DFT results

With PBEsol, we obtain for 24R-silicon carbide a harmonic mean of the directional hole effective masses of 0.618 m_e. When SiC (alpha, wurtzite, P63mc) is measured, the hole mass is 1 m_e (300 K).
With PBEsol, we obtain for Na5AgAs2S8 (space group Pm) (-1.5% uniaxial strain along [010]) a harmonic mean of the directional hole effective masses of 1.175 m_e, a strain energy of 0.699 meV/atom and a tension-positive uniaxial stress of -0.506 GPa.
With r²SCAN+D4, we obtain for C₉H₃BCl₄F₂N₂ (space group P1̄) (at 1.5 GPa) (remark: doubtful) a harmonic mean of the directional hole effective masses of 2.270 m_e.
Calculations on Cd₂Hg₂Se₃S (space group Pm) with MVS yield a harmonic mean of the directional hole effective masses of 0.304 m_e and a median optical excitation energy of 5.774 eV.
Calculations on BiAlB₂O₆ (space group C2) with LDA (remark: doubtful) yield a harmonic mean of the directional hole effective masses of 1.922 m_e.
Calculations on POBr3 (space group Pmn21) with rev-vdW-DF2 (remark: doubtful) yield a harmonic mean of the directional hole effective masses of 1.689 m_e.
With rMS-RPBEl, we obtain for BaRa₂In₃Si₃H₃ (space group R3) a harmonic mean of the directional hole effective masses of 0.105 m_e.
Calculations on Cs₂AlH₅ (space group P4/mmm) with mBEEF yield a harmonic mean of the directional hole effective masses of 1.215 m_e.
Calculations on bismuth selenide (space group P31c) (+1% biaxial strain in the (10-10) plane) with PBEsol+D3(BJ) (remark: doubtful) yield a harmonic mean of the directional hole effective masses of 0.594 m_e. Experiment gives unstrained Bi2Se3 (R-3m) a hole mass of 0.125 m_e.
With rVV10, we obtain for C₄H₆N₂O₄ (space group P1̄) (at 3 GPa) (remark: doubtful) a harmonic mean of the directional hole effective masses of 3.017 m_e.
With PBEsol, we obtain for Ge₃SbO₄F₃ (space group P1) (on the lattice of Ge3PO4F3) a harmonic mean of the directional hole effective masses of 3.417 m_e.
Calculations on C₆H₄BrNO (space group P2₁) (at 8 GPa) with r²SCAN+D3(BJ) yield a harmonic mean of the directional hole effective masses of 2.155 m_e.
Calculations on ordered Hg₀.₂₅Zn₀.₇₅S (space group P3m1) (+1% biaxial strain in the (0001) plane) with GLLB-SC yield a harmonic mean of the directional hole effective masses of 0.518 m_e.
With r2SCAN, we obtain for CsRbCa2Sb2 (space group P4mm) (remark: doubtful) a harmonic mean of the directional hole effective masses of 2.769 m_e.
Calculations on SBN50 (space group P2/m) (+2.4% biaxial strain in the (100) plane, other dimensions held) with BEEF-vdW (remark: doubtful) yield a harmonic mean of the directional hole effective masses of 1.943 m_e.
Calculations on InSiO₃ (space group P3̄1m) (on the lattice of InGeO3) with LAK yield a harmonic mean of the directional hole effective masses of 1.125 m_e.